DFT results

We ran our DFT code (r2SCAN) on MoS₂:Nb ([Nb] = 10^19.78 cm⁻³, growth temperature 400 °C, anion share 0.3) (remark: in holes, at the solubility limit) and found that its common logarithm of the doping limit per cubic centimetre is 19.37. We ran VASP (PBEsol with hybrid band edges) on a 4H-SiC sample with 10^20.3 aluminum impurity atoms per cubic centimeter, grown at an anion share of 1 and a temperature of 2100 °C (remark: in holes, at the solubility limit) and found that its common logarithm of the doping limit per cubic centimetre is 17.86. We ran VASP (PBEsol) on ZnTe, doped with 10^17.62 cm⁻³ P, grown at 1000 °C with anion share 0 (remark: in holes, at the solubility limit) and found that its common logarithm of the doping limit per cubic centimetre is 20.41. When Ga-doped Ge (10^20.33 cm⁻³) grown at 900 °C is calculated with HSE (25% exact exchange in Si, 33% in Ge) defect energies with mass action (remark: in holes, at the solubility limit), the common logarithm of the doping limit per cubic centimetre is 20.72. When SnSe:Na ([Na] = 10^18.92 cm⁻³, growth temperature 450 °C, anion share 1) is calculated with our DFT code (r2SCAN) (remark: in holes, at the solubility limit), the common logarithm of the doping limit per cubic centimetre is 20.29. When WS₂:Nb ([Nb] = 10^20.6 cm⁻³, growth temperature 1100 °C, anion share 0.8) is calculated with our DFT code (r2SCAN) (remark: in holes, at the solubility limit), the common logarithm of the doping limit per cubic centimetre is 20.87. When SnS:Na ([Na] = 10^19.7 cm⁻³, growth temperature 400 °C, anion share 1) is calculated with VASP (PBEsol with hybrid band edges) (remark: in holes, at the solubility limit), the common logarithm of the doping limit per cubic centimetre is 20.00. When GaSb:Be ([Be] = 10^20.56 cm⁻³, growth temperature 700 °C, anion share 0.9) is calculated with our DFT code (r2SCAN) (remark: in holes, at the solubility limit), the common logarithm of the doping limit per cubic centimetre is 20.64. We ran VASP (PBEsol with hybrid band edges) on GaAs:Be ([Be] = 10^19.12 cm⁻³, growth temperature 1000 °C, anion share 0.38) (remark: in holes, at the solubility limit) and found that its common logarithm of the doping limit per cubic centimetre is 20.11. When Si, doped with 10^19.5 cm⁻³ Ga, grown at 1200 °C is calculated with VASP (PBEsol with hybrid band edges) (remark: in holes, at the solubility limit), the common logarithm of the doping limit per cubic centimetre is 20.04. When GaSb, doped with 10^18.93 cm⁻³ Cd, grown at 520 °C with anion share 0.5 is calculated with HSE (33% exact exchange) defect energies in mass action (remark: in holes, at the solubility limit), the common logarithm of the doping limit per cubic centimetre is 19.76.